DFT results

a single Co atom adsorbed on Mo(110) at a biaxial strain of −3% was studied in r²SCAN+rVV10 (remark: functionals disagree on its spin), where its shortest distance to an Mo atom at the most stable adsorption site equals 2.39 Å, its vertical distance above the outermost atom of the clean surface, at the minimum-energy site equals 1.82 Å, its net atomic charge from Bader analysis at the most stable site equals -0.23 e and its abs(μ_spin) on the adatom (Hirshfeld, lowest site) equals 1.97 μB.
a single P adatom on bare β-Mo2N(001) was studied in rev-vdW-DF2, where its shortest distance to an Mo atom at the most stable adsorption site equals 2.49 Å, its vertical distance above the outermost atom of the clean surface, at the minimum-energy site equals 1.17 Å, its net atomic charge from Bader analysis at the most stable site equals -0.73 e and its abs(μ_spin) on the adatom (Hirshfeld, lowest site) equals 0.00 μB.